Calculated properties

We ran PBEsol on r2SCAN geometries on dissolved Ti in NiSi [Pnma] (Δμ_i ≤ 0 and vacancy E_f ≥ 0 as the only bounds on the rich limits, no limits from other compounds) (remark: not checked against measurements) and found that its equilibrium E_a for interstitial diffusion from the ground-state site, Ni-rich is 4.49 eV and its equilibrium E_a for interstitial diffusion from the ground-state site, Si-rich is 3.81 eV.
When dissolved Ta in CoSi2 [Fm-3m] (Δμ_i ≤ 0 and vacancy E_f ≥ 0 as the only bounds on the rich limits, no limits from other compounds) is calculated with PBEsol on r2SCAN geometries (remark: not checked against measurements), the equilibrium E_a for interstitial diffusion from the ground-state site, Co-rich is 3.23 eV and the equilibrium E_a for interstitial diffusion from the ground-state site, Si-rich is 2.85 eV.